Computed values

compound & symmetry & method & remark & result \\
\hline
CsAgSn3 & I4mm & r2SCAN+rVV10 & - & elongation of the equilibrium crystal habit 1; equilibrium morphology flatness 1.08; Wulff area ratio A_{hkl}/A_total for the dominant form 39 %; Wulff-averaged surface energy 0.52 J m-2; E_f of a 5 nm nanoparticle -0.053 eV atom⁻¹; sphericity of the Wulff shape 0.96 \\
MgCuAl3 & Pnma & r2SCAN+rVV10 & - & E_form -0.10 eV atom⁻¹ \\
Li2Ti3O7 & P21/m & DD-r2SCANH & - & calculated VBM–CBM gap 5.58 eV \\
Cs8Cu16AuV7Se32 & P1 & r2SCAN+rVV10 & the magnetic order is undecided & magnetic moment 0.03 μ_B/atom \\
beta-SrNH & - & DFT-HSE06 & - & calculated minimum direct energy gap 3.18 eV \\
TiAuAl2 & P4/mmm & DFT-r2SCAN & - & G-modulus 76 GPa; elastic modulus 192 GPa \\
alpha-B & R-3m & derived from HSE06, and from the study of doping limits (r2SCAN, against HSE06's band edges) & - & energy span from the hole-doping limit to the electron-doping limit 3.55 eV \\
Cs2BaNb2O7 & Fmm2 & DFT-r2SCAN & - & lightest principal electron mass 0.54 mₑ; splitting between the lowest and next conduction bands at the conduction band minimum 0.05 eV; minimum CB to CB+1 separation ΔE_min around the CBM 0.02 eV; absolute CBM offset between spin channels 0.00 eV; mh* along the lightest direction 2.20 mₑ; energy separation between the highest and second-highest valence bands at the VBM k-point 0.03 eV \\